Computed values

With rev-vdW-DF2, we obtain for the reaction Ti(N(CH3)2)2(NH)* → Ti(N(CH3)2)(NH)* + N(CH3)2* on N/Ti-terminated TiN(100) a dTS(Ti-N), breaking bond of 2.98 Å, a ν‡ (magnitude of the imaginary frequency, fixed slab) of 148 1/cm, a net charge on the adsorbate at the saddle point (Bader partitioning) of -0.65 e and a change in forward activation energy on including zero-point energy of -0.03 eV.
Calculations on the reaction Ti(N(CH3)2)* → Ti* + N(CH3)2* on Si/Ti-terminated C54-TiSi2(131) (axes a < b < c) with rev-vdW-DF2 yield a dTS(Ti-N), breaking bond of 4.37 Å, a ν‡ (magnitude of the imaginary frequency, fixed slab) of 135 1/cm, a net charge on the adsorbate at the saddle point (Bader partitioning) of 0.32 e and a change in forward activation energy on including zero-point energy of -0.01 eV.
With rev-vdW-DF2, we obtain for the reaction Ti(N(CH3)2)2Cl* → Ti(N(CH3)2)Cl* + N(CH3)2* on Al-terminated Al3Ti(110) a dTS(Ti-N), breaking bond of 3.06 Å, a ν‡ (magnitude of the imaginary frequency, fixed slab) of 56 1/cm and a change in forward activation energy on including zero-point energy of -0.04 eV.